Computed values

[DFT (r2SCAN)] Al₂₀V₂Ca [#227]: Bader partial charge averaged over Ca sites = 1.25 e, Bader partial charge averaged over V sites = -0.36 e, Bader partial charge averaged over Al sites = -0.03 e
[DFT (r2SCAN)] HfFe2Al10 [Cmcm]: Bader partial charge averaged over Hf sites = 1.33 e, Bader partial charge averaged over Fe sites = -4.81 e, Bader partial charge averaged over Al sites = 0.83 e
[DFT (r2SCAN)] RuY₃Ba [#194]: Bader partial charge averaged over Ba sites = 0.70 e, Bader partial charge averaged over Y sites = 0.67 e, Bader partial charge averaged over Ru sites = -2.72 e
[DFT (r2SCAN)] Au₂RhY₅ [#55]: Bader partial charge averaged over Y sites = 1.52 e, Bader partial charge averaged over Rh sites = -2.80 e, Bader partial charge averaged over Au sites = -2.39 e
[DFT (r2SCAN)] PrSiP3 [Pna21]: Bader partial charge averaged over Pr sites = 1.76 e, Bader partial charge averaged over Si sites = 2.16 e, Bader partial charge averaged over P sites = -1.31 e
[r2SCAN+U] Al₂Mn₆Ca₇SrO₂₀ [#1]: Bader partial charge averaged over Sr sites = 1.61 e, Bader partial charge averaged over Ca sites = 1.59 e, Bader partial charge averaged over Mn sites = 1.76 e, Bader partial charge averaged over Al sites = 2.54 e, Bader partial charge averaged over O sites = -1.42 e
[DFT (r2SCAN)] BiPdTeO6 [P-31c]: Bader partial charge averaged over Bi sites = 2.13 e, Bader partial charge averaged over Pd sites = 1.32 e, Bader partial charge averaged over Te sites = 3.37 e, Bader partial charge averaged over O sites = -1.14 e
[DFT (r2SCAN)] Cu2MgSiSe4 [Pmn21]: Bader partial charge averaged over Cu sites = 0.42 e, Bader partial charge averaged over Mg sites = 1.65 e, Bader partial charge averaged over Si sites = 2.13 e, Bader partial charge averaged over Se sites = -1.15 e
[DFT (r2SCAN)] AlTi₄CN₂ [#194]: Bader partial charge averaged over Ti sites = 1.60 e, Bader partial charge averaged over Al sites = -0.84 e, Bader partial charge averaged over C sites = -1.90 e, Bader partial charge averaged over N sites = -1.82 e
[r2SCAN+rVV10] HgBaCs₂Br₆ [#14]: Bader partial charge averaged over Cs sites = 0.86 e, Bader partial charge averaged over Ba sites = 1.54 e, Bader partial charge averaged over Hg sites = 0.82 e, Bader partial charge averaged over Br sites = -0.68 e
[DFT (r2SCAN)] RuNi₂La₂ [#15]: Bader partial charge averaged over La sites = 1.18 e, Bader partial charge averaged over Ni sites = -0.66 e, Bader partial charge averaged over Ru sites = -1.04 e
[DFT (r2SCAN)] rock-salt GaTe [#225]: Bader partial charge averaged over Ga sites = 0.52 e, Bader partial charge averaged over Te sites = -0.52 e
[DFT (r2SCAN)] Au₂IrCa₅ [#55]: Bader partial charge averaged over Ca sites = 1.29 e, Bader partial charge averaged over Ir sites = -2.66 e, Bader partial charge averaged over Au sites = -1.90 e
[DFT (r2SCAN)] IrMgY₂O₆ [#14]: Bader partial charge averaged over Y sites = 2.24 e, Bader partial charge averaged over Mg sites = 1.75 e, Bader partial charge averaged over Ir sites = 1.69 e, Bader partial charge averaged over O sites = -1.32 e
[DFT (r2SCAN)] BaRb₄Ge₃O₉ [#5]: Bader partial charge averaged over Rb sites = 0.86 e, Bader partial charge averaged over Ba sites = 1.62 e, Bader partial charge averaged over Ge sites = 2.40 e, Bader partial charge averaged over O sites = -1.36 e
[DFT (r2SCAN)] Cu₂PtPd [#160]: Bader partial charge averaged over Pd sites = -0.22 e, Bader partial charge averaged over Pt sites = -0.33 e, Bader partial charge averaged over Cu sites = 0.27 e
[DFT (r2SCAN)] FeHf₃Si₃ [#12]: Bader partial charge averaged over Hf sites = 1.43 e, Bader partial charge averaged over Fe sites = -0.61 e, Bader partial charge averaged over Si sites = -1.23 e
[DFT (r2SCAN)] GdBa₄SbO₈ [#65]: Bader partial charge averaged over Ba sites = 1.55 e, Bader partial charge averaged over Gd sites = 2.09 e, Bader partial charge averaged over Sb sites = 3.01 e, Bader partial charge averaged over O sites = -1.41 e
[DFT (r2SCAN)] Ga₃AuLa₃ [#12]: Bader partial charge averaged over La sites = 1.38 e, Bader partial charge averaged over Au sites = -1.34 e, Bader partial charge averaged over Ga sites = -0.93 e
[DFT (r2SCAN)] ThSiH [#63]: Bader partial charge averaged over Th sites = 1.76 e, Bader partial charge averaged over Si sites = -1.09 e, Bader partial charge averaged over H sites = -0.68 e
[DFT (r2SCAN)] W5RuIr4 [P4/mmm]: Bader partial charge averaged over W sites = 0.84 e, Bader partial charge averaged over Ru sites = -0.59 e, Bader partial charge averaged over Ir sites = -0.91 e
[r2SCAN+rVV10] Sn₂Cs₄Te₇ [#15]: Bader partial charge averaged over Cs sites = 0.78 e, Bader partial charge averaged over Sn sites = 0.78 e, Bader partial charge averaged over Te sites = -0.67 e
[DFT (r2SCAN)] MgY₂N [#194]: Bader partial charge averaged over Y sites = 1.38 e, Bader partial charge averaged over Mg sites = -0.68 e, Bader partial charge averaged over N sites = -2.08 e
[DFT (r2SCAN)] Pt₆MgSb [#123]: Bader partial charge averaged over Mg sites = 1.66 e, Bader partial charge averaged over Pt sites = -0.46 e, Bader partial charge averaged over Sb sites = 1.09 e